Simulation summary

According to DFT (PBE), rhombohedral thallium bismuth sulfide (No. 166) has a calculated lowest direct bandgap of 0.484 eV. Measurements on it find a band gap of 0.4 eV.
At the DFT (PBEsol) level, α-cesium fluorosulfite (-1% biaxial strain in the (001) plane) shows a calculated lowest direct bandgap of 4.646 eV.
According to GW (G0W0@PBEsol), tetragonal Al₄P₃As (No. 115) (+1.5% biaxial strain in the (001) plane) has a calculated lowest direct bandgap of 2.014 eV.
According to DFT (LDA), beta-Si3N4 (P63/m) (-0.8% uniaxial strain along [0001]) has a calculated lowest direct bandgap of 4.367 eV. In experiments on unstrained Si3N4 (c (cubic), Fd-3m), the band gap is 4.8 eV.